At the PBEsol on r²SCAN geometries level, slip by 1/3[1-100] on the (0001) plane in hexagonal Ti (P6_3/mmc) (under 3% compressive strain along the plane's normal, counting the work against that constant stress) (remark: not checked against measurements) shows an unstable stacking fault energy γ_usf with relaxation only normal to the slip plane of 450 mJ/m² and a generalised stacking fault energy at complete slip, with relaxation restricted to the normal direction of 361 mJ/m².
At the HSE06 on r²SCAN geometries level, slip by 1/3[-1-123] on the (11-22) plane in hexagonal InP (P6_3mc) (between atomic planes 1.33 Å apart) (remark: not checked against measurements) shows an unstable stacking fault energy γ_usf with relaxation only normal to the slip plane of 1617 mJ/m².
According to PBEsol on r²SCAN geometries, slip by 1/2[1-10] on the (111) plane in cubic ZnTe (F-43m) (in the shuffle set, under 3% tensile strain along the plane's normal, counting the work against that constant stress) (remark: not checked against measurements) has an unstable stacking fault energy γ_usf with relaxation only normal to the slip plane of 705 mJ/m².
According to PBEsol on r²SCAN geometries, slip by 1/2[1-10] on the (111) plane in cubic BAs (F-43m) (in the shuffle set, with 10×10²⁰ free electrons per cm³) (remark: not checked against measurements) has a γ_usf, relaxed parallel as well as perpendicular to the slip plane of 2330 mJ/m².
According to r²SCAN, [010](001) slip in tetragonal In (I4/mmm) (remark: not checked against measurements) has an unstable stacking fault energy γ_usf with relaxation only normal to the slip plane of 14.9 mJ/m², a fractional slip displacement at the energy maximum, relaxed only along the plane normal of 0.25 and a maximum restoring stress, relaxation along the plane normal only of 0.35 GPa.
At the LDA on r²SCAN geometries level, slip by 1/2[1-10] on the (111) plane in cubic GaP (F-43m) (in the shuffle set, with 10×10²⁰ free electrons per cm³) (remark: not checked against measurements) shows a γ_usf, relaxed parallel as well as perpendicular to the slip plane of 982 mJ/m².
At the LDA on r²SCAN geometries level, [001](010) slip in orthorhombic SnAg3 (Pmmn) (between atomic planes 2.40 Å apart, axes b < c < a) (remark: not checked against measurements) shows an unstable stacking fault energy γ_usf with relaxation only normal to the slip plane of 595 mJ/m².
According to r²SCAN, slip by 1/6[11-2] on the (111) plane in cubic BP (F-43m) (in the glide set) (remark: not checked against measurements) has an unstable stacking fault energy γ_usf with relaxation only normal to the slip plane of 2890 mJ/m², a fractional slip displacement at the energy maximum, relaxed only along the plane normal of 0.5, a maximum restoring stress, relaxation along the plane normal only of 53.15 GPa and a generalised stacking fault energy at complete slip, with relaxation restricted to the normal direction of 75.3 mJ/m².
According to r²SCAN, slip by 1/2[110] on the (001) plane in cubic Rh (Fm-3m) (remark: not checked against measurements) has an unstable stacking fault energy γ_usf with relaxation only normal to the slip plane of 1065 mJ/m², a fractional slip displacement at the energy maximum, relaxed only along the plane normal of 0.5 and a maximum restoring stress, relaxation along the plane normal only of 17.72 GPa.
At the HSE06 on r²SCAN geometries level, slip by 1/3[-12-10] on the (10-10) plane in hexagonal CdS (P6_3mc) (between atomic planes 2.32 Å apart, under 3% compressive strain along the plane's normal, counting the work against that constant stress) (remark: not checked against measurements) shows an unstable stacking fault energy γ_usf with relaxation only normal to the slip plane of 621 mJ/m².
At the HSE06 on r²SCAN geometries level, slip by 1/6[11-2] on the (111) plane in cubic AlAs (F-43m) (in the glide set, with 10×10²⁰ free electrons per cm³) (remark: not checked against measurements) shows an unstable stacking fault energy γ_usf with relaxation only normal to the slip plane of 1335 mJ/m² and a generalised stacking fault energy at complete slip, with relaxation restricted to the normal direction of 53.0 mJ/m².
At the LDA on r²SCAN geometries level, slip by 1/3[11-20] on the (0001) plane in rhombohedral Al2O3 (R-3c) (between atomic planes 0.48 Å apart) (remark: not checked against measurements; the true top may lie between two points) shows a γ_usf, relaxed parallel as well as perpendicular to the slip plane of 2585 mJ/m².
According to LDA on r²SCAN geometries, slip by 1/2[1-11] on the (110) plane in tetragonal WSi2 (I4/mmm) (between atomic planes 2.26 Å apart, under 2% tensile biaxial strain in the plane) (remark: not checked against measurements) has a γ_usf, relaxed parallel as well as perpendicular to the slip plane of 1974 mJ/m².
According to HSE06 on r²SCAN geometries, slip by 1/2[1-10] on the (110) plane in cubic ScN (Fm-3m) (remark: not checked against measurements) has an unstable stacking fault energy γ_usf with relaxation only normal to the slip plane of 1570 mJ/m².
According to r²SCAN, slip by 1/6[11-2] on the (111) plane in cubic Ag (Fm-3m) (remark: not checked against measurements) has an unstable stacking fault energy γ_usf with relaxation only normal to the slip plane of 103 mJ/m², a fractional slip displacement at the energy maximum, relaxed only along the plane normal of 0.52, a maximum restoring stress, relaxation along the plane normal only of 1.89 GPa and a generalised stacking fault energy at complete slip, with relaxation restricted to the normal direction of 20.4 mJ/m².
At the HSE06 on r²SCAN geometries level, slip by 1/3[2-1-10] on (0001) in SiC (P63mc) (4H polytype, in the shuffle set, with 10×10²⁰ free holes per cm³) (remark: not checked against measurements) shows a γ_usf, relaxed parallel as well as perpendicular to the slip plane of 3994 mJ/m².